Simulation summary

Within LAK on r²SCAN geometries, a Zn atom (with a share of the trapped electrons; neighbours O at 1.99, 2.00 and 2.18 Å; nearest metal Ga at 2.51 Å; 1.81 Å from the defect) at an O vacancy (charge 0; the missing O was bonded to 1 In, 1 Ga and 2 Zn; nearest metals Ga at 1.7 Å, Zn at 1.8 Å, Zn at 2.3 Å, In at 2.4 Å and Zn at 3.2 Å) in non-crystalline InGaZnO$_4$ (remark: such values missed their lab check; a learned potential made the glass; the sign means little, as η is near 1) is found to have a QCC C_Q for Zn-67 of 18.3 MHz and an EFG asymmetry parameter η of 0.84.